Cs4HFBr2 (Cmmm), -3.6% biaxial strain in the (010) plane | CHGNet 0.3.0+D3(BJ) (machine-learned potential) | V/N: 35.1 A^3/atom